[HISS] O_i near the SiO2/4H-SiC(11-20) interface, 1.7 Å into the 4H-SiC from interface 2, bonded to 3 Si at charge +2, bonded to 1 C + 1 Si at charge -2 (remark: one site in one model; includes a wider rearrangement of the stack; the same calculation in HSE06 missed its lab check): 0/-2 CTL referenced to the 4H-SiC VBM = 3.48 eV